DFT (r2SCAN) run on W5Ta5TiB2 (Amm2, orthorhombic) finished: formation energy per atom = -0.32 eV per atom
DFT (PBEsol) run on Ti3N5 (P4/mmm) finished: density ρ = 4.32 g/cm^3, energy above the lowest-energy combination of other phases = 106 meV per atom, total DOS at the Fermi energy = 0.45 per eV per atom
DFT (r2SCAN) run on SrGe2 (I41/amd, tetragonal) finished: magnetization M = 0.00 μB per atom
DFT (PBEsol) run on Hg3In2 (I-43d) finished: magnetization M = 0.00 μB per atom